crystal  space group  case  theory  result
Pt3Cu4 intermetallic  No. 12  (1 0 0) surface, film 5.2 angstroms in thickness  DFT (r2SCAN)  mean nearest-neighbour (NN) spacing 2.558 Å; slab thickness between the outermost nuclei 4.256 Å; closest atom–atom distance 2.552 Å
Pd4Cu3Al2 intermetallic  No. 164  (10-11) surface, film 9.9 angstroms in thickness  DFT (r2SCAN)  mean nearest-neighbour (NN) spacing 2.505 Å; slab thickness between the outermost nuclei 9.480 Å; closest atom–atom distance 2.451 Å
MoO2 (molybdenum(IV) oxide)  No. 225  (3 1 1) surface, film 8.9 angstroms in thickness  hybrid DFT (HSE06)  mean nearest-neighbour (NN) spacing 1.987 Å; slab thickness between the outermost nuclei 8.006 Å; closest atom–atom distance 1.821 Å
Zr5Ga3  -  (101) film, about 7 Å thick, with Al for the outermost Ga  DFT-PBEsol  mean nearest-neighbour (NN) spacing 2.785 Å; distance between the outermost atomic planes 5.690 Å; minimum distance d_min from a substitution site to any atom in the rest of the slab 2.754 Å
NbW  Amm2  (010) surface, 11.2 Å film  DFT (r2SCAN)  mean nearest-neighbour (NN) spacing 2.654 Å; slab thickness between the outermost nuclei 9.712 Å; closest atom–atom distance 2.499 Å
Ni6ZnGa8 intermetallic  No. 148  (10-11) surface, film 11.1 angstroms in thickness  DFT (r2SCAN)  mean nearest-neighbour (NN) spacing 2.376 Å; slab thickness between the outermost nuclei 10.02 Å; closest atom–atom distance 2.309 Å
Ti4TaAl5 intermetallic  No. 10  (1 1 0) surface, film 10.3 angstroms in thickness  DFT (r2SCAN)  mean nearest-neighbour (NN) spacing 2.732 Å; slab thickness between the outermost nuclei 9.621 Å; closest atom–atom distance 2.618 Å
Li4SeO5  C2/c  (001) surface, 15.5 Å film  hybrid DFT (HSE06)  mean nearest-neighbour (NN) spacing 1.802 Å; slab thickness between the outermost nuclei 14.19 Å; closest atom–atom distance 1.680 Å
LaRhGeO (1 0 0)  No. 129  film 6.2 angstroms in thickness  DFT (r2SCAN)  mean nearest-neighbour (NN) spacing 2.335 Å; slab thickness between the outermost nuclei 4.192 Å; closest atom–atom distance 2.286 Å
Pd5Au2Zn2 intermetallic  No. 12  (0 1 0) surface, film 6.0 angstroms in thickness  DFT (r2SCAN)  mean nearest-neighbour (NN) spacing 2.620 Å; slab thickness between the outermost nuclei 4.026 Å; closest atom–atom distance 2.569 Å
iron rhodium germanide (FeRh2Ge)  -  (100) thin film, ≈8-Å-thick layer with the outermost Fe substituted by Co, indices in the ordered crystal's lattice basis  DFT-PBEsol  mean nearest-neighbour (NN) spacing 2.494 Å; distance between the outermost atomic planes 6.183 Å; minimum distance d_min from a substitution site to any atom in the rest of the slab 2.479 Å
AuBi intermetallic  No. 194  (10-10) surface, film 15.9 angstroms in thickness  DFT (r2SCAN)  mean nearest-neighbour (NN) spacing 2.857 Å; slab thickness between the outermost nuclei 14.34 Å; closest atom–atom distance 2.784 Å
Sc2PtPd intermetallic  No. 225  (1 1 0) surface, film 11.5 angstroms in thickness  DFT (r2SCAN)  mean nearest-neighbour (NN) spacing 2.764 Å; slab thickness between the outermost nuclei 9.311 Å; closest atom–atom distance 2.654 Å
Nb3V3Pt2 intermetallic  No. 155  (10-10) surface, film 6.1 angstroms in thickness  DFT (r2SCAN)  mean nearest-neighbour (NN) spacing 2.533 Å; slab thickness between the outermost nuclei 4.842 Å; closest atom–atom distance 2.431 Å
cesium bismuth fluoride (CsBi2F7)  -  (100) thin film, ≈7-Å-thick layer with the outermost F substituted by Br, indices in the ordered crystal's lattice basis  DFT-PBEsol  mean nearest-neighbour (NN) spacing 2.450 Å; distance between the outermost atomic planes 8.014 Å; minimum distance d_min from a substitution site to any atom in the rest of the slab 2.689 Å
16H polytype of CdI2  P63mc  sheet, 2 layers  HSE06+D3  mean nearest-neighbour (NN) spacing 3.002 Å; distance between the outermost atomic planes 10.44 Å; average layer spacing d_avg 7.021 Å
MoCo5Pt6 intermetallic  No. 71  (0 0 1) surface, film 17.0 angstroms in thickness  DFT-PBEsol  mean nearest-neighbour (NN) spacing 2.592 Å; slab thickness between the outermost nuclei 15.05 Å; closest atom–atom distance 2.462 Å
gallium aluminum antimonide (Ga2AlSb3)  No. 186  (10-10) surface, film 11.2 angstroms in thickness  hybrid DFT (HSE06)  mean nearest-neighbour (NN) spacing 2.630 Å; slab thickness between the outermost nuclei 9.344 Å; closest atom–atom distance 2.567 Å
Sn4PtS3Se7  Cm  sheet, 1 layer  r2SCAN+rVV10  mean nearest-neighbour (NN) spacing 2.576 Å; distance between the outermost atomic planes 3.228 Å; a-axis lattice constant 3.749 Å; lattice parameter b 32.25 Å
YCo4Sn2Ge4  I-42m  (001) surface, 12.5 Å film  DFT (r2SCAN)  mean nearest-neighbour (NN) spacing 2.385 Å; slab thickness between the outermost nuclei 11.95 Å; closest atom–atom distance 2.250 Å
NbPd  P4/mmm  (110) surface, 7.9 Å film  DFT (r2SCAN)  mean nearest-neighbour (NN) spacing 2.732 Å; slab thickness between the outermost nuclei 5.809 Å; closest atom–atom distance 2.730 Å
MnIr5 intermetallic  -  (010) thin film, ~11 Å thick, outermost Ir replaced by Co  DFT-PBEsol  mean nearest-neighbour (NN) spacing 2.520 Å; distance between the outermost atomic planes 8.845 Å; minimum distance d_min from a substitution site to any atom in the rest of the slab 2.453 Å
cadmium vanadium oxide (CdVO3)  No. 62  (1 0 0) surface, film 21.4 angstroms in thickness  hybrid DFT (HSE06)  mean nearest-neighbour (NN) spacing 1.862 Å; slab thickness between the outermost nuclei 19.62 Å; closest atom–atom distance 1.651 Å
CaCu2Si  P63/mmc  (10-10) surface, 3.5 Å film  DFT (r2SCAN)  mean nearest-neighbour (NN) spacing 2.473 Å; slab thickness between the outermost nuclei 2.259 Å; closest atom–atom distance 2.363 Å